Crystal  Space group  Functional  Result
TiTa4W4Sn  R3m  r²SCAN, with independent particles  film's extinction coefficient k at 248 nm 3.13; film's refractive index n at 248 nm 2.77
ordered Cs0.5Rb0.5Bi  P21  r²SCAN  net moment 0.00 μB per atom